DFT results

HfZrO4 (HZO) in Pc, (H_i + W_Hf) complex, orthorhombic (polar), alternately stacked (001) planes of Hf and Zr, defect charge -1, C1 point symmetry
functional: PBEsol at r2SCAN's lattice
bond length H-W (at the defect): 1.721 Å